Within r2SCAN+rVV10, tetragonal Nb$_2$Hf$_2$Te in P4/nmm is found to have a volume of 21.8 Å³/atom.
Within GGA-PBEsol, cubic Cu$_6$RhMg$_4$Si$_6$ in Im$\bar{3}$m is found to have a shear modulus of 22 GPa and a Young's modulus of 61 GPa.
Zn3Sn4O7 in Cmc21 was studied in r2SCAN meta-GGA, where its calculated Kane energy of the transition across the least direct gap equals 0.00 eV.
orthorhombic CoGe in Pnma was studied in r2SCAN meta-GGA, where its rise of the highest Raman-active line for 1% of linear compression equals 14.5 cm⁻¹.
NF3 in I-43m was studied in r2SCAN+rVV10, where its calculated band gap equals 7.06 eV.
Within r2SCAN meta-GGA, tetragonal Pb$_2$In$_8$Tl in I4/mmm is found to have a density of 8.37 g/cm³, a cohesive energy of 2.43 eV/atom and a states at Fermi level of 0.50 per eV per atom.
tetragonal AlGaTc$_2$GeSi in P4mm was studied in HSEsol, where its calculated least direct gap equals 1.42 eV, its calculated band gap with spin-orbit coupling equals 1.15 eV, its density equals 8.09 g/cm³ and its energy above competing phases equals 18 meV/atom.
Cd4Si2O7F2 in P21/c was studied in r2SCAN meta-GGA, where its volume equals 13.1 Å³/atom.
tetragonal Mn$_3$Pb$_9$O$_{16}$ in P$\bar{4}$n2 was studied in r2SCAN+U, where its net magnetic moment equals 0.00 μB/atom.
Within r2SCAN meta-GGA, tetragonal Ir$_3$HfH in P4/mmm is found to have a density of 19.78 g/cm³, an energy above competing phases of 83 meV/atom, a cohesive energy of 6.61 eV/atom and a states at Fermi level of 0.26 per eV per atom.
Within r2SCAN+rVV10, Sr2NdO3 in Immm is found to have a volume of 16.4 Å³/atom.
Within G₀W₀@r2SCAN, monoclinic Be$_2$LiCsI$_3$BrCl$_2$ in C2 is found to have a least direct gap by G0W0 from r2SCAN of 6.79 eV and an excess of the least direct gap over the band gap by G0W0 from r2SCAN of 0.15 eV.